First-principles data

Calculations on Mg₂CaSrLi₂Si₂N₆ [C2, #5] with PET-MAD-S 1.6 (machine-learned potential) yield a formation enthalpy of -1.2 eV/atom.
With DFT-HSE06, we obtain for Sc₈Si₄TeSe₃ [R3̄m, #166] (remark: doubtful: it includes the strain energy of another functional's geometry) a formation enthalpy of -1.3 eV/atom.
Calculations on a freestanding sheet of Al₂Mg₂S₃Te₂ [P3̄m1, #164] (1 layer) with r2SCAN+D3(BJ) yield a formation enthalpy of -1.2 eV/atom.
With DFT-HSE06, we obtain for TaCa₆O₈ [Fm3̄m, #225] a formation enthalpy of -2.9 eV/atom.
Calculations on SnGeTe₂ [Cm, #8] with DFT-HSE06 (remark: doubtful: it includes the strain energy of another functional's geometry) yield a formation enthalpy of -0.1 eV/atom.
Calculations on AuCuRbCsCl₆ [I4̄m2, #119] with DFT-HSE06 yield a formation enthalpy of -1.2 eV/atom.
Calculations on GaInNAs [Cm, #8] with DFT-PBEsol yield a formation enthalpy of 0.0 eV/atom.
With SevenNet-0+D3(BJ) (machine-learned potential), we obtain for BaGd2PdO5 [P4/mbm] a formation enthalpy of -2.8 eV/atom.